DFT results

PBEsol on r2SCAN+rVV10 geometries run on anatase TiO2/GeO2 (100) superlattice, 3 and 1 cation planes in turn, stress-free, space group Pmma, the ideal anatase cell's axes (remark: not checked against measurements) finished: mean Z*_aa(Ti) = 6.00 e, ⟨Z*_bb⟩ of Ti = 6.44 e, site-averaged BEC of Ti along c = 5.47 e, mean Z*_aa(Ge) = 5.05 e, ⟨Z*_bb⟩ of Ge = 4.30 e, site-averaged BEC of Ge along c = 4.50 e
PBEsol on r2SCAN+rVV10 geometries run on anatase TiO2 co-doped with 1 Sc on Ti and 1 Cl on O sites per 16 formula units, lowest arrangement found, stress-free, space group Pm, the ideal anatase cell's axes a ≤ b (remark: not checked against measurements) finished: mean Z*_aa(Ti) = 6.31 e, ⟨Z*_bb⟩ of Ti = 6.15 e, site-averaged BEC of Ti along c = 5.63 e, mean Z*_aa(Sc) = 4.87 e, ⟨Z*_bb⟩ of Sc = 4.01 e, site-averaged BEC of Sc along c = 4.24 e